Simulation summary

At the HISS level, interstitial H near the interface of amorphous Al2O3 on β-Ga2O3(-201) (1.1 Å into the amorphous Al2O3 from interface 2, bonded to 1 O at charge +1, bonded to 1 Ga at charge -1, Fermi level at the VBM of β-Ga2O3, against H2 molecules) (remark: one site in one model; not checked against measurements) shows a formation energy (charge +1) of -4.07 eV and a formation energy (charge -1) of 5.22 eV. At the HSE06 level, the oxygen vacancy next to chlorine substituting for oxygen in monoclinic zirconium dioxide (charge -2, spin 1/2, on the O site with 4 Zr at a mean 2.21 Å and the O site with 3 Zr at a mean 2.09 Å, about C1 symmetry, nucleus: Cl with 3 Zr at 2.41 to 2.59 Å and 3 O at 2.67 to 2.73 Å, part of the defect, 4.38 Å from the atom with the most spin) (remark: the isotropic part lacks core polarization; in a test radical the isotropic part was over 25% off the all-electron value) shows an isotropic ³⁵Cl hyperfine coupling a of 0.45 MHz and an axial ³⁵Cl hyperfine coupling b (A∥ = a + 2b) of 0.29 MHz. At the PBEsol + Landauer transport level, the interface between two Si-terminated fluorite CoSi2(111) slabs with 8.2 interfacial Cl atoms per nm² (layers listed bottom to top, parallel close-packed rows, the two electrodes aligned) (remark: the same calculation in r2SCAN missed its lab check on sharp joins of pure metals; an idealized interface; a lower structure may exist) shows a specific resistance of 47.5 fΩ m², a mean electron reflection probability of 97.5 % and a Landauer conductance per area of 0.02056 ×10¹⁵ S/m². At the RPBE//r²SCAN+rVV10 level, the etch step (*CH2)SiF2(CH3) + H2O(g) → *CH3 + SiF2(CH3)(OH)(g) (H2O breaking the last Si-C back bond) on α-cristobalite SiO2(101) with 4.9 single silanols per nm² (1.63 nm² cell) (remark: r2SCAN+rVV10 missed its lab check on barriers) shows an activation barrier (from the adsorbed state) of 2.40 eV, a transition-state energy (relative to the separated reactants) of 2.08 eV and a reverse barrier (from the adsorbed products) of 2.89 eV. According to a mean-field microkinetic model on r²SCAN+rVV10//rev-vdW-DF2 (worse than guessing on published processes), thermal ALD of WSi2 on Si-terminated tetragonal WSi2(112) from WO2Cl2, then SiH3CH3 (doses: 10 Pa for 2 s then 100 Pa for 10 s, with 5 s purges) (remark: this model missed its lab check; some by-products' volatility is assumed; saturation is unsure, as dense layers rebuild the surface; no growth of WSi2, with solid SiO2 favoured; that may be false, as this functional puts deposition too far uphill; the cycles swing, perhaps falsely, and their mean is taken) has a net Si growth per cycle (400 °C) of 0.14 atoms/nm² and a net W growth per cycle (400 °C) of 0.063 atoms/nm². At the r²SCAN+rVV10//rev-vdW-DF2 level, the reaction RuCl(CO)* → RuCl* + CO* on Al-terminated RuAl(100) precovered with 5.6 C per nm² (1.07 nm² cell) (remark: this method puts whole depositions too far uphill; the surface itself rearranges; the layer rearranges into a higher form than its reference, and a lower one may exist) shows a reaction energy (each species adsorbed separately) of 0.16 eV. At the ωB97X-D3(BJ) level, an intermediate of the gas-phase insertion TiBr4 + SiF2 → Ti(SiBrF2)Br3 (singlet, with both the old and the new bonds) shows an entropy at 298 K and 1 bar relative to the separated reactants of -152.0 J/(mol K) and a total Hirshfeld charge on the first reactant's atoms of -0.03 e. According to r²SCAN-D4//ωB97X-D3(BJ), the gas-phase dissociative ionization e⁻ + RuH(PF3)3 → RuH(PF3)2 + PF3⁺ + 2 e⁻ (remark: not checked against measurements) has a thermochemical threshold energy at 0 K of 12.81 eV. According to LDA on r²SCAN+rVV10 geometries, an m-HfO2 (-111) slab in vacuum (P21/c, 5 cation layers) (substitutional NH on O sites, 2 per side per 44 Å² cell) (remark: not checked against measurements) has a surface energy (mean of both faces, relative to the crystal and free NH3 and H2O at 0 K) of 2.0 J/m2, an energy relative to the bulk monoclinic (P21/c) phase and free NH3 and H2O at 0 K of 554.4 meV per cation and an energy change from the bare film (per O replaced by NH, taking up NH3 and giving off H2O, negative if favorable) of 0.874 eV. According to r²SCAN, a Zn atom (bonded to 5 O; to 4 O without the defect; 2.26 Å from the defect) at interstitial H (charge -1; as a hydroxyl; nearest metals Zn at 2.3 Å, Ga at 2.4 Å, Zn at 2.9 Å, In at 2.9 Å and Ga at 3.0 Å) in amorphous In-Ga-Zn oxide (In:Ga:Zn = 1:2:1) (remark: such values missed their lab check; a learned potential made the glass; metals trap two of the electrons, and in HSE06 such forms are almost never as stable as charge +1; includes a lasting rearrangement of the glass) has a quadrupole coupling C_Q of ⁶⁷Zn of 32.6 MHz and a field-gradient asymmetry η of 0.50. At the HSE06 on r²SCAN geometries level, a Zn atom (neighbours O at 1.94, 1.96 and 1.97 Å; nearest metal Zn at 2.67 Å; 1.73 Å from the defect) at an O vacancy (charge +1; the missing O was bonded to 4 Zn; nearest metals Zn at 1.7 Å, Zn at 1.7 Å, Zn at 2.2 Å, Zn at 3.2 Å and Zn at 3.3 Å) in a-Ga-Zn-O (cation ratio Ga:Zn = 1:2) (remark: a learned potential made the glass; the structure isn't a minimum in HSE06; this form is never the stable one in HSE06) shows a net s spin on the atom (in its PAW sphere) of 0.059 electrons, a net p spin on the atom (in its PAW sphere) of 0.062 electrons and a net d spin on the atom (in its PAW sphere) of 0.010 electrons. According to scalar-relativistic ωB97M-V, an isolated neutral V–In atom pair (collision: head-on, energy: CM frame, electronic state: lowest found) (remark: not checked against measurements) has a distance of closest approach (at 1000 eV) of 0.606 Å and a distance of closest approach (at 3000 eV) of 0.4224 Å. According to rev-vdW-DF2, MoCl3 adsorbed on Si-terminated Mo3Si(110) (remark: this method missed its lab check) has an adsorption energy (negative if bound) of -4.22 eV and a formation energy (against Mo(s), HCl(g) and H2(g)) of -3.13 eV. According to transition-state theory on r²SCAN-D4//PBE0-D3(BJ) with Lindemann falloff, the gas-phase reaction W(CH3)6 → W(CH2)(CH3)4 + CH4 (remark: the same calculation in ωB97M-V missed its lab check on main-group rates) has a log10 of the rate constant in s⁻¹ (300 °C, in 100 Pa of N2) of 1.2. At the HSE06-D3(BJ) on r²SCAN+rVV10 geometries level, one O2 molecule on free-standing monolayer 1H-WS2 with two S vacancies, one in each face and as close as they can be (remark: r2SCAN+rVV10 missed its lab check on the few such cases measured; the molecule can also react with the sheet) shows an adsorption energy (in its physisorption well, negative if bound) of -0.151 eV. According to LAK on r²SCAN geometries, an O atom (bonded to 2 In and 2 Zn; 3.08 Å from the defect) at an O vacancy (charge 0; the missing O was bonded to 4 Zn; nearest metals Zn at 1.5 Å, Zn at 1.8 Å, Zn at 2.0 Å, Zn at 2.4 Å and Zn at 3.2 Å) in a-In-Zn-O (cation ratio In:Zn = 1:5) (remark: such values missed their lab check; a learned potential made the glass; the sign means little, as η is near 1) has a quadrupole coupling C_Q of ¹⁷O of -2.54 MHz. At the PBEsol on r²SCAN+rVV10 geometries level, a t-Hf0.5Zr0.5O2 (112) slab in vacuum (P42/nmc, 8 cation layers) (indexing basis (a, b, c) = (3.6, 3.6, 5.2) Å, interleaved Hf and Zr planes, ε∥ = -3% (biaxial), both faces bare) (remark: not checked against measurements; the film left that phase as it relaxed, and what it became depends on the search) shows an excess energy per surface area (mean of both faces, relative to the equally strained crystal) of 1.459 J/m², an energy relative to the bulk monoclinic (P21/c) phase without strain of 554.3 meV per cation and a magnitude of the difference between its faces' vacuum levels of 0.00 eV. According to r²SCAN+rVV10, the reaction Si-O + HBr → Si-Br + H-O of one molecule with one Si-O bond in porous organosilicate glass (SiCOH) with a CH3:Si ratio of 2:3 (Si27C18O45H54 model) (lowest of all such bonds tested) (remark: this method missed its lab check on reaction energies; the glass is a bond-switching model) has a reaction energy (from the free gas and the empty glass, negative if favourable) of -0.18 eV. According to r²SCAN, V_O plus 2 N replacing 2 neighboring O, near the a-Al2O3/a-InGaZnO4 heterointerface (in the amorphous InGaZnO4, 2.4 Å away from interface 1) (remark: one site in one model; the glass itself may hold the carrier; a nearby site is lower; a lower state of another sort isn't counted; the defect moves or rebonds away from this site; includes a wider rearrangement of the stack; the same calculation in HSE06 missed its lab check) has a transition level above valence band of amorphous InGaZnO4 (+4/+3) of 1.35 eV, a transition level above valence band of amorphous InGaZnO4 (+4/0) of 1.35 eV and a transition level above valence band of amorphous InGaZnO4 (+3/0) of 1.35 eV. At the r²SCAN level, an extra Mg atom in amorphous AlN (charge +2, mean over cells) (remark: a learned potential made the glass) shows a Bader charge of Mg (at the start of migration) of 1.69 e, a net spin moment (at the start of migration) of 0 μB, a distance from Mg to its nearest atom (at the start of migration) of 2.00 Å and a strain energy of the glass (at the start of migration) of 2.13 eV. At the r²SCAN level, a substitutional nitrogen impurity next to a substitutional arsenic impurity in diamond (carbon) (most favourable atomic arrangement for each defect charge) shows a relaxation volume (charge 0) of 12.6 Å³, a slope of the formation energy with tensile biaxial strain in the (001) plane (charge 0, minimum over orientations) of -777 meV/%, a slope of the formation energy with tensile biaxial strain in the (001) plane (charge 0, maximum over orientations) of -351 meV/%, a slope of the formation energy with tensile strain under uniaxial stress along [110] (charge 0, minimum over orientations) of -504 meV/% and a slope of the formation energy with tensile strain under uniaxial stress along [110] (charge 0, maximum over orientations) of -93 meV/%. According to rev-vdW-DF2, skutterudite IrP3 (space group Im-3) has a volume of 16 Å³/atom. According to r²SCAN, an O atom (bonded to 4 In; 3.29 Å from the defect) at an O vacancy holding one H (charge +1; as H on metal; the missing O was bonded to 1 In and 2 Zn; nearest metals In at 1.8 Å, Zn at 2.1 Å, Zn at 2.7 Å, In at 3.6 Å and In at 3.6 Å) in a-In-Zn-O (cation ratio In:Zn = 5:1) (remark: not checked against measurements; a learned potential made the glass; without the cell's charged background, about 0.2 eV higher per unit of positive charge; with the core hole its sign may differ) has an initial-state O 1s binding-energy shift (relative to its element's mean in the defect-free film) of 0.34 eV and an initial-state O 1s binding-energy shift (relative to the same atom without the defect) of -0.03 eV. According to PBEsol, a 3-atom Ta cluster on bare β-Mo2N(001) (lowest-lying isomer found, unreacted with the support) (remark: the same calculation in r2SCAN+rVV10 missed its lab check; rests on an intact structure that is metastable against reacting with the surface) has a binding energy per atom against isolated adatoms (positive if bound) of 0.40 eV, an energy to detach one atom as an isolated adatom of 0.77 eV, an energy per atom relative to the bulk metal of 1.46 eV and a binding energy per atom against free atoms (positive if bound) of 7.47 eV.